Calculated properties

| formula | space group | case | functional | result |
|---|---|---|---|---|
| tetragonal F5 O1 Ti2 (112) surface | I4/mmm, no. 139 | half a plane of Ti2F2 termination above OF3 | r²SCAN | outer atoms move out from slab middle (F) 0.76 Å; outer atoms move out from slab middle (Ti) -1.05 Å |
| CsSbClF3 | I-42m | (100) surface, ending in half a plane of F over half a plane of F and Sb2Cl | r²SCAN | outer atoms move out from slab middle (F) 0.03 Å |
| orthorhombic Mn1 P1 Zr1 (001) surface | Pnma, no. 62 | Zr termination above P | r²SCAN | outer atoms move out from slab middle (Zr) -0.01 Å |
| tetragonal Zn1 Zr2 (001) surface | I4/mmm, no. 139 | Zr termination above Zn | r²SCAN | outer atoms move out from slab middle (Zr) -0.15 Å |
| Ge2SeS | P21/m | (001) surface, ending in Ge over Se | r²SCAN+rVV10 | outer atoms move out from slab middle (Ge) -0.04 Å |
| monoclinic B1 Co2 Nb1 (010) surface | P2_1/c, no. 14 | 2 Co termination above NbB | r²SCAN | outer atoms move out from slab middle (Co) -0.08 Å |
| monazite-type YPO4 (001) surface | - | O termination above 2 O | r²SCAN | outer atoms move out from slab middle (O) -0.01 Å |
| Sr2SnO4 | P42/ncm | (001) surface, ending in 2 O over 2 Sr | r²SCAN | outer atoms move out from slab middle (O) -0.03 Å |
| tetragonal Ge2 Mg1 Tb2 (100) surface | P4/mbm, no. 127 | half a plane of Mg termination above Ge | r²SCAN | outer atoms move out from slab middle (Mg) -0.10 Å |
| Sc3Te | Cmcm | (021) surface, ending in Sc over ScTe | r²SCAN | outer atoms move out from slab middle (Sc) -0.31 Å |
| 2H delafossite CuCrO2 (11-20) surface | - | CuCrO2 termination above CuCrO2 | r²SCAN+U | outer atoms move out from slab middle (Cu) -0.18 Å; outer atoms move out from slab middle (O) -0.05 Å; outer atoms move out from slab middle (Cr) -0.16 Å |
| rock-salt NdBi (100) surface | - | NdBi termination above NdBi | r²SCAN+rVV10 | outer atoms move out from slab middle (Nd) -0.12 Å; outer atoms move out from slab middle (Bi) 0.10 Å |
| orthorhombic Al2 Fe1 Mn1 (110) surface | Pmmm, no. 47 | Al2 Fe1 Mn1 termination above Al2 Fe1 Mn1 | r²SCAN | outer atoms move out from slab middle (Mn) 0.05 Å; outer atoms move out from slab middle (Fe) -0.10 Å; outer atoms move out from slab middle (Al) 0.11 Å |
| monoclinic Cu2 Mg1 S2 Se2 Si1 (30-1) surface | C2, no. 5 | CuSeS termination above MgSi | r²SCAN | outer atoms move out from slab middle (S) 0.31 Å; outer atoms move out from slab middle (Cu) -0.66 Å; outer atoms move out from slab middle (Se) 0.00 Å |
| monoclinic Mg2 Ni1 O8 Ta2 (110) surface | C2/c, no. 15 | O termination above O | r²SCAN+U | outer atoms move out from slab middle (O) 0.03 Å |
| trigonal Te (10-11) surface | - | Te termination above Te and Te | r²SCAN+rVV10 | outer atoms move out from slab middle (Te) -0.33 Å |